DFT results

Compound	Symmetry	Method	Bulk modulus [GPa]
LuGdO₃	P3m1	MACE-MPA-0 (machine-learned potential)	152